Computed values

single F adatom per surface supercell on the Si-terminated (001) face of MnP-structured NiSi, cut with its top layer 0.59 Å above the next (Ni) layer, 103 Å² surface cell
functional: r2SCAN + Boltzmann transport
remark: this method missed its lab check on pure metals; the bare face reconstructs in this cell
surface diffuseness 1 − p (0 = fully specular): 0.447
surface-scattering contribution to the resistivity–thickness product per surface, thick-film limit, averaged over current directions: 7.90 μΩ cm nm
(ρ − ρ_bulk)·d per surface of a thick film, current parallel to [010]: 9.24 μΩ cm nm
(ρ − ρ_bulk)·d per surface of a thick film, current parallel to [100]: 6.51 μΩ cm nm
diffuse-scattering cross-section of a single defect: 2.1 Å²
added resistivity × thickness versus the clean surface, scaled to one defect per nm²: 0.37 μΩ cm nm

gas-phase dissociation InCl2(dmae) → InCl(dmae) + Cl, dmae: 2-dimethylaminoethoxo
functional: PBE0-D3(BJ)//ωB97X-D3(BJ)
remark: not checked against measurements
bond dissociation energy at 0 K: 3.98 eV

gas-phase reaction ReO3Br → ReO3 + Br
functional: CCSD(T)//PBE0-D3(BJ)
ΔH_diss(298 K) of the bond: 343.8 kJ/mol

monoclinic gallia, vacant O site paired with a vacant O site, on the O site with 3 Ga neighbours at a mean 1.91 Å and the O site with 3 Ga neighbours at a mean 1.87 Å, net spin 1 μB at charge +1 and 0 μB at charge 0, in a metastable form at charge 0
functional: DD-r2SCAN
remark: one charge is never the lowest (negative U); one vibration describes it poorly; such barriers missed their lab check, and real ones can be far lower
classical electron capture barrier at charge +1 from the configuration coordinate diagram: 0.02 eV
electron capture barrier from Marcus theory (initial charge state +1): 0.00 eV

clean Cu(111) compared with amorphous SiO2 with an OH density of 4.1 nm⁻², initial uptake of tetraisopropoxohafnium after the inhibitor aniline (100 Pa; a layer with a one-molecule gap in each cell wherever it stays), precursor at 10 Pa
functional: transition-state theory on r2SCAN+rVV10 (no better than guessing on published processes)
remark: this method missed its lab check on sticking probabilities; first steps on ideal surfaces, not a film's selectivity; one patch of a glass that a learned potential made; the slab has a lower form; this approach missed its lab check on selectivity; uptake on Cu(111) is rough
log10(R_Cu(111)/R_SiO2) for uptake at 150 °C: -16.6
log10(R_Cu(111)/R_SiO2) for uptake at 250 °C: -15.0
log10(R_Cu(111)/R_SiO2) for uptake at 350 °C: -0.1

CHCHCCH(ads) → CHCHC(ads) + CH(ads) on Rh(111)
functional: harmonic transition-state theory on rev-vdW-DF2
remark: this method missed its lab check on barriers
200 °C forward rate constant, log10(k/s⁻¹): 0.6
300 °C forward rate constant, log10(k/s⁻¹): 2.8
400 °C forward rate constant, log10(k/s⁻¹): 4.4
log₁₀(k_−1/s⁻¹), reverse step, per site with θ = 1 for each reacting adsorbate, T = 300 °C: 1.3

W (110), bare, reaction Mo(CO)6 → Mo(CO)5* + CO* at a full inhibitor layer of benzotriazole (bound by benzotriazole → C6H5N3*; 2.0 per nm²), 1.48 nm² cell, gas at 10 Pa
functional: transition-state theory on optB88-vdW//r2SCAN+rVV10
remark: not checked against measurements; from a constrained structure, not a true saddle; with estimated vibrations
log10(k_rev/s⁻¹) at 250 °C: 4.7
base-10 logarithm of the per-site forward rate in s⁻¹ at 250 °C, assuming no reverse reaction: 4.1

[Cd(NO3)2(H2O)4] (solvent: water), pentagonal bipyramidal, singlet, ligand bound by 3 O; ligand, in any protonation state: nitrate
functional: B3LYP-D4/C-PCM with no outer waters
d(O–H) of the most positively charged hydrogen: 0.972 Å
zero-point energy: 333.8 kJ/mol
number of atoms directly bonded to the cadmium atom: 7

amorphous phase of In-Ga-Zn-O with 1:3:6 cation stoichiometry, Zn atom (bonded to 4 O; 3.23 Å from the defect) at interstitial H (charge -1; as a hydroxyl; nearest metals Zn at 2.4 Å, Ga at 2.4 Å, Zn at 2.6 Å, Ga at 2.9 Å and Zn at 3.2 Å)
functional: LAK on r2SCAN geometries
remark: such values missed their lab check; a learned potential made the glass; it may ionize in a larger cell; metals trap two of the electrons, and in HSE06 such forms are almost never as stable as charge +1
C_Q(⁶⁷Zn): 28.7 MHz

baddeleyite-type hafnium dioxide, H in an interstitial position paired with H in an interstitial position, net spin 0 μB at charge 0 and 1 μB at charge -1
functional: DFT (r2SCAN)
remark: one charge is never the lowest (negative U); one charge would lose its carrier to a band; from an extrapolated curve; such values missed their lab check
E_rel (q = -1, from the q = 0 geometry): 1.20 eV

layered hexagonal (held flat) AlN with Sc on 8.33% of the cation sites, clamped to the wurtzite phase's (0001) plane at +1% biaxial strain, one quasi-random Al44Sc4N48 cell
functional: DFT (LDA)
remark: not checked against measurements
lattice constant a: 3.157 Å
c-axis lattice parameter: 4.316 Å

amorphous In-Ga-Zn oxide (In:Ga:Zn = 1:3:2), Ga atom (bonded to 4 O at 1.83 to 1.89 Å), defect-free, quenched sample 4
functional: r2SCAN with semicore states
remark: such values missed their lab check; a learned potential made the glass
C_Q (e²qQ/h) of ⁷¹Ga: 15.7 MHz

4H-carborundum, B-on-C substitution paired with a F-on-C substitution, 4H polytype, charge +1, spin 1/2, on the quasi-cubic site of C and the quasi-cubic site of C, about C1 symmetry, nucleus: Si with 3 C at 1.84 to 1.86 Å, with the most spin
functional: DD-PBE0 on HSE06 geometries
remark: this charge is never the stable one; the isotropic part lacks core polarization
²⁹Si isotropic hf coupling (Axx + Ayy + Azz)/3: -154 MHz
axial component b of the ²⁹Si hyperfine tensor (A∥ = a + 2b): -43.1 MHz

c-indium sesquioxide, F-on-O substitution paired with a N-on-O substitution, charge 0, atom: F with 4 In at 2.24 to 2.53 Å, 4 O at 2.68 to 2.87 Å and 1 N at 2.88 Å, part of the defect
functional: PBEsol ΔSCF on r2SCAN geometries
remark: such values missed their lab check, which had only other elements
F 1s binding energy minus that of fluorine substituting for oxygen in charge state +1: -0.57 eV

wurtzite Al0.67Sc0.33N containing 16.7 at.% gallium relative to total cations, (0001) film at +1% biaxial strain, one quasi-random Al24Sc16Ga8N48 cell, uniform polarization reversal through the layered hexagonal structure
functional: HSE06 on r2SCAN+rVV10 geometries
calculated energy gap (at the transition state): 2.71 eV

bare (100) face of TiN, I atom (bonded to C, and to Ti of the surface) of intact adsorbed EtI, coverage 0.86 per nm²
functional: PBEsol ΔSCF on r2SCAN+rVV10 geometries
remark: its lab check passed, but had no case like this
binding energy Eb of the iodine 3d5/2 level with respect to the Fermi energy after calibration to one experimental line: 620.74 eV